Crystal; Symmetry; System; Method; Remark; ω_max(Γ) [cm⁻¹]
RbGaGeBr6; P312; -; r²SCAN; without LO-TO splitting; 206
Al1 Co3 W2; Cmmm; -2.4% (001) biaxial strain; r²SCAN; without LO-TO splitting; 463
ordered Sc0.8In0.2N; Immm; -; PBEsol; without LO-TO splitting; 622
ordered Cs0.5K0.5InO; Cm; +2.4% shear deformation between [001] and [010]; PBEsol; without LO-TO splitting; 378
ordered In0.5Al0.5N; P3m1; [1-100] axis strained uniaxially by -1.6%; r²SCAN; without LO-TO splitting; 732
ordered In0.25Ga0.75P0.75As0.25; Amm2; [001] axis strained uniaxially by -1%; PBEsol; without LO-TO splitting; 358
Ba1 Bi1 Na1; P4/nmm; -; PET-OMat-S (machine-learned potential); without LO-TO splitting; 162
Cu1 H6 Ir1 K2; P-3m1; -; HSE06; without LO-TO splitting; 2008
Ba2 Bi1 Ca1 Na3 P2; Amm2; -; PBEsol; without LO-TO splitting; 217
ReSeTe; P3m1; on the lattice of CrSeTe; rVV10; without LO-TO splitting; 185
Ca1 Ge1 Ir2 Si1; I4mm; -1% (100) biaxial strain; r²SCAN; without LO-TO splitting; 420
Cl1 F3 Pd1 Rb2; Amm2; +4.5% shear deformation between [001] and [010]; r²SCAN; without LO-TO splitting; 508
Cs1 Nb1 Se4 Tl2; I-42m; -; r²SCAN; without LO-TO splitting; 314
Ce2N2S; P-3m1; on the lattice of Ce2N2Se; r²SCAN; without LO-TO splitting; 459
ordered Bi2AsSe1.5S0.5; Cm; -; MACE-MPA-0 (machine-learned potential); without LO-TO splitting; 249
CsPbInCl6; P312; -2.4% uniaxial strain along [11-20]; r²SCAN; without LO-TO splitting; 262
K2 Se4 Ta1 Tl1; I-42m; -; r2SCAN+D3(BJ)-ATM; without LO-TO splitting; 273
Ir1 Si1 Ta1; F-43m; -; PBEsol; without LO-TO splitting; 287
B2 Ba1 S6 Si1; P1; -; r²SCAN; without LO-TO splitting; 703
GaAl2N3; P-3m1; -; PBEsol; without LO-TO splitting; 762
Ca1 Ga2 N4 Si1; I-42m; -; PBEsol; without LO-TO splitting; 819
MoSi2-type Au2Al; -; -; PBEsol; without LO-TO splitting; 198
LiNbO3-type ZnGeO3; -; -; PBEsol; without LO-TO splitting; 714
Mn3Si; P63/mmc; -; PBEsol; "not the ground state; without LO-TO splitting"; 385